AlLa3O in Pm-3m, shear strain of +2.25% between the [110] and [001] directions by r²SCAN -> density of states within about 0.2 eV of the Fermi level 0.594 states/eV per atom, energy relative to the unstrained cell 1.325 meV/atom, shear stress 0.781 GPa
AgAlScY in F-43m, lattice parameters set to MgYScAl values by GGA-PBEsol -> density of states within about 0.2 eV of the Fermi level 0.868 states/eV per atom, mean Fermi velocity 2.650 10⁵ m/s, Drude plasma energy (mean over directions) 2.987 eV, resistivity times mean free path, ρλ (mean over directions) 17.90 10⁻¹⁶ Ω m²
B2Ru3Sc in P6/mmm by r²SCAN -> density of states within about 0.2 eV of the Fermi level 0.595 states/eV per atom, Drude plasma energy (mean over directions) 4.557 eV, Drude plasma energy (in the basal plane) 3.847 eV, Drude plasma energy (along c) 5.720 eV, resistivity times mean free path, ρλ (mean over directions) 11.07 10⁻¹⁶ Ω m², resistivity times mean free path, ρλ (in the basal plane) 13.43 10⁻¹⁶ Ω m²
CrO2S3Sb2 in I4/mmm by r²SCAN -> density of states within about 0.2 eV of the Fermi level 0.441 states/eV per atom, spin polarisation near the Fermi level 17.12 %, largest spin moment on one atom 2.936 μB
Sn2CuIn in P4/mmm by r2SCAN-L -> density of states within about 0.2 eV of the Fermi level 0.430 states/eV per atom
Y2PtAu in P4/mmm by TM (remark: doubtful) -> density of states within about 0.2 eV of the Fermi level 0.718 states/eV per atom, mean Fermi velocity 5.282 10⁵ m/s
AgMgPtSc in F-43m by rSCAN -> density of states within about 0.2 eV of the Fermi level 0.547 states/eV per atom, mean Fermi velocity 6.417 10⁵ m/s
BiTiZn in I4/mmm by r²SCAN -> density of states within about 0.2 eV of the Fermi level 0.567 states/eV per atom
CuMg3Zn2 in P4/mmm by LDA -> density of states within about 0.2 eV of the Fermi level 0.309 states/eV per atom
Ni3Ta in Pm-3n by LDA -> density of states within about 0.2 eV of the Fermi level 0.878 states/eV per atom
SrZn2Ag3 in P6/mmm by optB88-vdW -> density of states within about 0.2 eV of the Fermi level 0.294 states/eV per atom
ThN in Fm-3m, on the lattice of ScN by r²SCAN -> density of states within about 0.2 eV of the Fermi level 0.360 states/eV per atom, mean Fermi velocity 10.19 10⁵ m/s
Ca2CdIn in P4/mmm by HSEsol -> density of states within about 0.2 eV of the Fermi level 0.436 states/eV per atom, mean Fermi velocity 6.368 10⁵ m/s
ordered Si0.5Ge0.125Sn0.375 in R3 by r²SCAN -> density of states within about 0.2 eV of the Fermi level 0.268 states/eV per atom
CN4Nb4Ta in P3m1 by TASK -> density of states within about 0.2 eV of the Fermi level 0.266 states/eV per atom
Ti2GaN in R-3m, at 20 GPa by TM -> density of states within about 0.2 eV of the Fermi level 0.339 states/eV per atom, mean Fermi velocity 4.012 10⁵ m/s
tungsten diarsenide in C2/m, -1.2% equibiaxial strain in (010) by r2SCAN+SOC -> density of states within about 0.2 eV of the Fermi level 0.356 states/eV per atom
NbV2Mo3 in C2/m by LDA -> density of states within about 0.2 eV of the Fermi level 0.716 states/eV per atom
Al3Pd2Y in P6/mmm, -1.5% equibiaxial strain in (10-10) by HISS -> density of states within about 0.2 eV of the Fermi level 0.348 states/eV per atom, energy relative to the unstrained cell 6.129 meV/atom, mean in-plane stress, positive in tension -4.019 GPa
AuBa2P2Pd in P-6m2, under 2 GPa pressure by HSE (remark: doubtful: the average over energy may be far from the value at the Fermi level itself, and can even change the other way) -> density of states within about 0.2 eV of the Fermi level 0.168 states/eV per atom
MoSbTi in I4mm by HSE -> density of states within about 0.2 eV of the Fermi level 0.678 states/eV per atom, mean Fermi velocity 4.906 10⁵ m/s
F2Fe2OSe2Sr2 in I4/mmm, under 8 GPa pressure by LDA -> density of states within about 0.2 eV of the Fermi level 0.627 states/eV per atom, spin polarisation near the Fermi level -35.74 %, largest spin moment on one atom 3.175 μB
Co4Si in I4/m, uniaxially strained by -1.5% along [001] by GGA-PBEsol -> density of states within about 0.2 eV of the Fermi level 1.314 states/eV per atom, spin polarisation near the Fermi level -43.59 %, largest spin moment on one atom 1.072 μB, energy relative to the unstrained cell 1.330 meV/atom, uniaxial stress, positive in tension -2.871 GPa
titanium monosulphide in P-6m2 by TM -> density of states within about 0.2 eV of the Fermi level 0.165 states/eV per atom, mean Fermi velocity 2.301 10⁵ m/s